A boron vacancy defect neighboring boron-site magnesium in hexagonal BN was studied in PBE0 (remark: Mg_B–v_B(+1) can rearrange into a lower defect; Mg_B–v_B can rearrange into a lower defect; v_B can rearrange into a lower defect), where its association energy for (Mg_B–Vac_B)⁺ formed from Mg_B⁺ + Vac_B⁰ (energy cost of separating the pair) equals 3.28 eV.
Within r2SCAN with HSE06 band edges, oxygen-site fluorine in triclinic BiY₃O₇ [P-1] (2i site, fractional coordinates 0.45, 0.36, 0.66, in equilibrium with the competing phases the host would decompose into) is found to have a formation energy with the Fermi level at midgap of -0.16 eV.